Task: estimate the HISS result for self-trapped holes (a peroxide at charge +2) in amorphous In-Zn oxide (In:Zn = 5:1) (remark: a learned potential made the glass; not checked against measurements, and a related check on crystals missed).
Answer: standard deviation σ of the defect transition level between charge states +2 and 0, over sites at the VB top 0.30 eV and standard deviation of the (+2/0) charge transition level above the VBM, across sites at the top of the valence band 0.30 eV

Q: What does DFT-HSE06 give for self-trapped holes (a peroxide at charge +2) in amorphous In-Ga oxide (In:Ga = 1:5) (remark: a learned potential made the glass; not checked against measurements, and a related check on crystals missed)?
A: The standard deviation σ of the defect transition level between charge states +2 and 0, over sites at the VB top is 0.16 eV and the standard deviation of the (+2/0) charge transition level above the VBM, across sites at the top of the valence band is 0.12 eV.